Calculated properties

RuMn3Cr4 (Pmmm) by MS-PBEl => mean density of states in a window of roughly ±0.2 eV centred on EF 1.327 states/eV per atom